Computed values

We ran ωB97M-V/SMD//B3LYP-D4 on the intermediate in the aqueous cleavage of the Si-B bond of SiH2(OH)-BH3⁻ (a cluster model of boron-doped silicon) by water (helped by NH3) (3 further explicit waters, etchant at 1 mol/L, direct path with no adduct; at this point: with the bond whole) and found that its Wiberg index of the scissile Si–B bond to the leaving group is 0.27, its IAO atomic charge at the Si centre is 1.24 e and its intrinsic atomic orbital (IAO) charge of the departing boron is -0.35 e.